According to DFT (PBEsol), Ru substituting for Fe in MnFeIr2Co2Ga2 (P-4m2) (1 in 4) has a density of states within about 0.4 eV of the Fermi level of 0.555 states/eV per atom, a spin polarisation near the Fermi level of 17.26 %, a net spin moment of the cell of 35.23 μB and a largest spin moment on one atom of 3.143 μB.